Simulation summary

formula  system  theory  remark  result
gaseous EtCpH  name: 1-ethylcyclopentadiene  PBE0-D3(BJ)//ωB97X-D3(BJ)  -  vertical IE 7.92 eV; adiabatic ionization energy 7.67 eV
Al(N(CH3)2)2* + ScCl3* → Al(N(CH3)2)2Cl* + ScCl2* on the Al/Sc-terminated Al3Sc(111) surface  -  RPBE//rev-vdW-DF2  -  Ea relative to separately adsorbed reactants 1.11 eV
Ru(0001) slab with H adatoms in threefold fcc sites at full monolayer coverage  Zr atom (in C11H24N3Zr, which has no bond to the surface; bonded to 3 N and 5 C) of reacted ZrCp(NMe2)3 (turned into C11H24N3Zr (with H from the slab, with no bond to the surface)), at a coverage of 0.99/nm²  r²SCAN on r²SCAN+rVV10 geometries  other products may be lower  ground-state partial charge on Zr from Bader analysis 2.24 e
the reaction Ti(NH)Br3* → TiNBr3* + H* on N/Ti-terminated TiN(100)  -  rev-vdW-DF2  this method puts whole depositions too far uphill  surface reaction energy ΔE, each adsorbate in its own cell 1.01 eV
gas-phase dissociative electron attachment e⁻ + AlH(SiMe3) → Al(SiMe3)⁻ + H  -  PBE0-D3(BJ)//ωB97X-D3(BJ)  not checked against measurements  thermochemical reaction threshold ΔE(0 K) 1.68 eV
gas-phase reaction MoOBr2 → MoOBr + Br  -  CCSD(T)//PBE0-D3(BJ)  not checked against measurements  ΔrH(298 K) 363.8 kJ/mol
Zn/Ti co-substituted wurtzite GaN with cation-site fractions of 8.33% Zn and 8.33% Ti  (0001)-oriented film at +2% biaxial strain, single Ga40Zn4Ti4N48 special quasirandom structure  r²SCAN  not checked against measurements  longitudinal wave velocity along the c axis at constant electric displacement 7.54 km/s
surface reaction CHCC_ads → CH_ads + C2_ads over Co(0001)  -  harmonic transition-state theory on r²SCAN+rVV10//rev-vdW-DF2  the same calculation in rev-vdW-DF2 missed its lab check on barriers  log10 of the forward rate constant in s⁻¹ at 200 °C 0.8; log10 of the forward rate constant in s⁻¹ at 300 °C 2.8; log10 of the forward rate constant in s⁻¹ at 400 °C 4.3; log10(k_rev/s⁻¹) at 300 °C, per site at unit coverages 5.5